Simulation summary

HSE06 ΔSCF on r²SCAN+rVV10 geometries predicts that a Si atom (in H3OSi; bonded to 2 H and O, and to 2 O of the surface) of the adsorbed product of the step O-SiH2(NHtBu)* + H2O → O-SiH2(OH)* + tBuNH2 (earlier: SiH2(NHtBu)2 binds at O-H and loses NHtBu as tBuNH2) on hydroxylated monoclinic HfO2(-111), with 2.3 terminal OH and 2.3 bridging OH per nm² (coverage 0.76 per nm²) (remark: its lab check passed, but had no case like this; the product may have lower forms) has a Si 2p3/2 core-level binding energy (CLBE, from the surface's pre-adsorption vacuum level, aligned to one measured peak) of 106.79 eV.
PBEsol ΔSCF on r²SCAN+rVV10 geometries predicts that a Si atom (in C4H12N2Si; bonded to 2 N, and to N of the surface) of the adsorbed product of the step N-SiH(NMe2)2* + H → N-Si(NMe2)2* + H2 (earlier: SiH(NMe2)3 binds at N-H and loses NMe2 as HNMe2) on β-Si$_{3}$N$_{4}$(0001) surface with 6.0 NH$_{2}$ and 6.0 NH groups per nm² (coverage 0.67 per nm²) (remark: its lab check passed, but had no case like this; the product may have lower forms) has a Si 2p3/2 core-level binding energy (CLBE, from the surface's pre-adsorption vacuum level, aligned to one measured peak) of 104.61 eV and a Si 2p3/2 core-level shift with respect to the substrate line of 0.06 eV.
PBEsol ΔSCF on r²SCAN+rVV10 geometries gives a Si atom (in Cl5Si2; bonded to 2 Cl and Si, and to O of the surface) of reacted Si2Cl6 (split into Cl5Si2 (on O) and Cl (on Zn)) on hydroxylated (0001) surface of wurtzite ZnO with 5.6 bridging OH groups per nm² (coverage 0.92 per nm²) (remark: its lab check passed, but had no case like this; the slab has an unscreened polarization field; the slab's own field lowers the top's lines by roughly 0.2 eV against the substrate's; other products may be lower) a Si 2p3/2 core-level binding energy (CLBE, from the surface's pre-adsorption vacuum level, aligned to one measured peak) of 105.55 eV.
r²SCAN ΔSCF on r²SCAN+rVV10 geometries predicts that a surface Si atom (bonded to 3 Si, and to C of the adsorbate; 2.0 Å below the adsorbate-free surface's top heavy atom) beside reacted InMe3 (split into C2H6BrIn (with Br from the slab, with no bond to the surface) and CH3 (on Si)) on (2×1)-reconstructed Si(100) surface with each dimer atom capped by one Br (coverage 0.85 per nm²) (remark: its lab check passed, but had no case like this; other products may be lower) has a Si 2p3/2 core-level binding energy (CLBE, from the surface's pre-adsorption vacuum level, aligned to one measured peak) of 104.75 eV, a Si 2p3/2 core-level shift with respect to the substrate line of 0.06 eV, an initial-state contribution to the substrate-referenced silicon 2p3/2 binding-energy shift of -0.17 eV and a Si 2p3/2 core-level shift from the substrate line (final-state part only) of 0.23 eV.
HSE06 ΔSCF on r²SCAN+rVV10 geometries gives a Si atom (in a molecule with no bond to the surface; bonded to 3 H and N) of intact adsorbed SiH3(NiPr2) on amorphous Al2O3 with 7.2 OH per nm² (coverage 0.90 per nm²) (remark: its lab check passed, but had no case like this; one small patch, and a learned potential made the glass; the surface is metastable, as it has a lower form) a Si 2p3/2 core-level binding energy (CLBE, from the surface's pre-adsorption vacuum level, aligned to one measured peak) of 106.20 eV.
r²SCAN ΔSCF on r²SCAN+rVV10 geometries gives a Si atom (in ClH2Si; bonded to 2 H and Cl, and to O of the surface) of reacted SiH2Cl2 (split into ClH2Si (on O) and Cl (on Ta)) on amorphous Ta$_{2}$O$_{5}$ surface with OH at an areal density of 4.7 nm⁻² (coverage 0.79 per nm²) (remark: its lab check passed, but had no case like this; one small patch, and a learned potential made the glass; the surface is metastable, as it has a lower form; other products may be lower) a Si 2p3/2 core-level binding energy (CLBE, from the surface's pre-adsorption vacuum level, aligned to one measured peak) of 106.71 eV.
r²SCAN ΔSCF on r²SCAN+rVV10 geometries predicts that a surface Si atom (bonded to Si and 4 Ti, and to Ta of the adsorbate; level with the adsorbate-free surface's top heavy atom) beside intact adsorbed Ta(NtBu)(NEt2)3 on clean (001)-oriented C54 TiSi$_{2}$ surface (coverage 0.64 per nm²) (remark: its lab check passed, but had no case like this; the thin slab distorts; the surface is metastable, as it has a lower form; partly dissociated, with a bond stretched by over 18%; at best metastable, as a reacted form is lower; a bond of the surface opens) has an E$_{B}$(Si 2p3/2) (E$_{F}$ = 0, calibrated to one experimental line) of 98.94 eV, a Si 2p3/2 core-level shift with respect to the substrate line of -0.03 eV, an initial-state contribution to the substrate-referenced silicon 2p3/2 binding-energy shift of 0.07 eV and a Si 2p3/2 core-level shift from the substrate line (final-state part only) of -0.10 eV.
r²SCAN ΔSCF on r²SCAN+rVV10 geometries gives a surface Si atom (bonded to 2 Si and Ge, and to Cl of the adsorbate; 0.7 Å below the adsorbate-free surface's top heavy atom) beside reacted AlMe2Cl (split into CH3AlCl (on Ge and Si) and CH3 (on Si)) on buckled-dimer Si$_{0.5}$Ge$_{0.5}$(100)p(2×2) surface without adsorbates (coverage 0.82 per nm²) (remark: its lab check passed, but had no case like this; one random arrangement of the alloy; other products may be lower) a Si 2p3/2 core-level binding energy (CLBE, from the surface's pre-adsorption vacuum level, aligned to one measured peak) of 104.96 eV, a Si 2p3/2 core-level shift with respect to the substrate line of 0.75 eV, an initial-state contribution to the substrate-referenced silicon 2p3/2 binding-energy shift of 0.71 eV and a Si 2p3/2 core-level shift from the substrate line (final-state part only) of 0.04 eV.